Calculated properties

[HISS] regular Ge-Ge bond with added 2 H near the interface of nitrided GeO2 on Ge(001), 1.1 Å deep in Ge, measured from interface 2 (remark: one site in one model; one charge is only metastable; the passivant doesn't stay bonded at the defect; its depth differs with its charge; the same calculation in HSE06 missed its lab check): +4/+3 CTL with respect to the VBM of Ge = -0.20 eV, +4/+2 CTL with respect to the VBM of Ge = -1.35 eV, +3/+2 CTL with respect to the VBM of Ge = -2.51 eV